First-principles data

With GGA-PBEsol, we obtain for BaMnWO6 (P312) ([11-20] axis strained uniaxially by -1%) (remark: without LO-TO splitting) a highest zone-center phonon frequency of 784 cm-1.
With r²SCAN+D3(BJ), we obtain for HfSnPt2Se8 (P2/m) a shortest distance from Se to its first shell of neighbours of 2.516 Å and a longest distance from Se to its first shell of neighbours of 2.694 Å.
With HISS+SOC, we obtain for RbHgGaF6 (P312) an elastic constant C33 of 27.52 GPa, an elastic constant C44 of 11.05 GPa, a Poisson's ratio (Hill average) of 0.338, a longitudinal speed of sound in a polycrystal of 3.134 km/s, a transverse speed of sound in a polycrystal of 1.550 km/s and an elastic Debye temperature of 196.4 K.
With GGA-PBEsol, we obtain for K2PtSeS (C2/c) (remark: doubtful: two programs disagree under PBEsol) a hole mass (harmonic mean over directions) of 1.325 m_e.
Calculations on RbGaC2O6 (R-3) with optB86b-vdW yield a formation energy of -1.77 eV/atom.
With GGA-PBEsol, we obtain for Mg3PI3 (Pm) a formation energy of -0.95 eV/atom.
With PET-OMAD-S (machine-learned potential), we obtain for stannite Cu2ZnSiTe4 (I-42m) ([110] axis strained uniaxially by -1.5%) a lowest optical phonon at the zone centre (negative if imaginary) of 50.11 cm⁻¹.
Calculations on SrSn3O4 (P-62c) with DD-r²SCANH+SOC yield a theoretical band gap of 2.93 eV.
With PET-OMAD-S (machine-learned potential), we obtain for W3NbSi8 (P4/mmm) a bulk modulus of 200 GPa.
Calculations on BaMg5P4 (P-3m1) (uniaxial strain ∥ [1-100]: +2.25%, transverse dimensions constant) with r²SCAN yield an energy relative to the unstrained cell of 3.508 meV/atom and a uniaxial stress, positive in tension of 2.203 GPa.
Calculations on KBa2BiO5 (Immm) (-2% biaxial strain in the (010) plane) with r²SCAN+D3(BJ) yield a theoretical smallest direct gap of 2.211 eV.
With r²SCAN+rVV10+SOC, we obtain for La2Cu2Sn (Immm) a volume of 23.4 Å³/atom.
Calculations on La3ZnGa2 (P4/mmm) with r²SCAN yield an elastic constant C33 of 78.04 GPa, an elastic constant C44 of 34.27 GPa, a Drude plasma energy (mean over directions) of 3.330 eV, a Drude plasma energy (in the basal plane) of 3.273 eV, a Drude plasma energy (along c) of 3.442 eV and a resistivity times mean free path, ρλ (mean over directions) of 21.97 10⁻¹⁶ Ω m².
With TM, we obtain for Fe (Fm-3m) (remark: doubtful) a density of states within about 0.4 eV of the Fermi level of 1.658 states/eV per atom.
With vdW-DF-cx, we obtain for SrCa2SnO (P4/mmm) (remark: without LO-TO splitting) a highest zone-center phonon frequency of 327 cm-1.
Calculations on Mg3Te2S (Cc) (-1.5% biaxial strain in the (001) plane) with HSE06 yield a theoretical band gap of 3.27 eV.
With r²SCAN+rVV10, we obtain for ZrWCoSi2 (I-4m2) (ε_biax = +3% in the (110) plane) a volume of 15.8 Å³/atom.
Calculations on Ta3Sb2 (R-3m) with GGA-PBEsol yield a lowest optical phonon at the zone centre (negative if imaginary) of 46.85 cm⁻¹.
Calculations on Pb2CdO2I2 (C2/m) with LDA yield a hole mass (harmonic mean over directions) of 1.128 m_e, a shear modulus (Hill average) of 17.48 GPa, a Young's modulus (Hill average) of 44.96 GPa, a highest zone-centre vibration of the computed cell of 433.1 cm⁻¹, a Poisson's ratio (Hill average) of 0.286 and a longitudinal speed of sound in a polycrystal of 2.703 km/s.
Calculations on ScZn3InO6 (R3m) (pressure: 8 GPa) with HSE06 yield a theoretical smallest direct gap of 3.213 eV.
Calculations on Au3Zn2Al (Cmmm) with r²SCAN yield a density of states within about 0.2 eV of the Fermi level of 0.209 states/eV per atom.
With r²SCAN, we obtain for Ba3Ti2O7 (I4/mmm) a theoretical smallest direct gap of 2.379 eV.
With OFR2, we obtain for Nb2V3Zn (Amm2) a density of states within about 0.4 eV of the Fermi level of 1.138 states/eV per atom.
Calculations on Cd2Mg3ZnS6 (P1) with r²SCAN yield a mean electronic relative permittivity of 4.528 and a long-wavelength refractive index (mean over directions) of 2.128.